crystal & space group & method & calculated band gap [eV] \\
\hline
HfVSe$_4$ & Cmmm, #65 & r2SCAN & 0.00 \\